First-principles data

Formula  Symmetry  Theory  Electronic density of states at the Fermi level N(EF) [per eV per atom]
orthorhombic Y-Au-Al compound YAu7Al5  Imm2  DFT (r2SCAN)  0.23
cubic Ti-Mo-Ir compound Ti2MoIr  Fm-3m  DFT (r2SCAN)  0.94
rhombohedral Y-Mg-Zn compound Y2Mg2Zn15  R-3m  DFT (r2SCAN)  0.23
Sc3Ga5  Cmcm  DFT (r2SCAN)  0.45
orthorhombic V-Rh-Ir compound V2RhIr3  Cmmm  DFT (r2SCAN)  0.63
MgRh2P2  I4/mmm  DFT (r2SCAN)  0.24
Zr3BiTe  P21/m  r²SCAN+rVV10  0.57
hexagonal Y-Ni-Pd-In compound Y3NiPd2In3  P-62m  DFT (r2SCAN)  0.87
tetragonal Sc2RhPt3Si4 (scandium rhodium platinum silicide)  P-4m2  DFT (r2SCAN)  0.39
monoclinic Y2RhGe2 (yttrium rhodium germanide)  C2/m  DFT (r2SCAN)  0.40
tetragonal Ti-V-Ga compound Ti4VGa3  I4/mcm  DFT (r2SCAN)  0.44
Ca2NiCu3Sn4  P-4m2  DFT (r2SCAN)  0.44